Simulation summary

With HSE06 on r2SCAN geometries, we obtain for an In atom (neighbours O at 2.14, 2.14, 2.15, 2.18 and 2.24 Å; nearest metal Zn at 3.08 Å; 2.29 Å from the defect) at an O vacancy (charge +1; the missing O was bonded to 2 In, 1 Ga and 1 Zn; nearest metals Ga at 1.9 Å, Zn at 2.0 Å, In at 2.2 Å, In at 2.3 Å and In at 3.7 Å) in melt-quenched amorphous InGaZnO4 (quench rate 270 K/ps) (remark: not checked against measurements; a learned potential made the glass; it may ionize in a larger cell; this method's Ga and In couplings were 30 to 70% too small in two measured radicals; the isotropic part lacks core polarization; this form is never the stable one in HSE06) an isotropic ¹¹⁵In hyperfine coupling of 878 MHz, a principal ¹¹⁵In hyperfine value (smallest in size) of 865 MHz, a principal ¹¹⁵In hyperfine value (middle in size) of 866 MHz and a principal ¹¹⁵In hyperfine value (largest in size) of 904 MHz.